DFT results

copper germanide (P63/mmc) was studied in r2SCAN, where its average volume per atom equals 12.4 Å³/atom.
Within r2SCAN, Ti2Ta2NbC5 (C2/m) is found to have a bulk modulus K of 304 GPa.